Simulation summary

Task: estimate the TASK on r²SCAN+rVV10 geometries result for HfS2 (P-3m1) with As on 1.04% of the S sites (3.1×10²⁰ cm⁻³) (bulk layered crystal, periodic array of neutral dopants, at the undoped r2SCAN+rVV10 lattice, no spin-orbit coupling) (remark: not checked against measurements).
Answer: calculated mean energy of the lowest minority-spin As p level in the gap (above the valence band edge) 0.16 eV, calculated bottom of the lowest minority-spin As p level in the gap (above the valence band edge) 0.07 eV, calculated top of the lowest minority-spin As p level in the gap (above the valence band edge) 0.30 eV, filling of the lowest minority-spin As p level in the gap 100 % and share on As of the lowest minority-spin As p level in the gap 30 %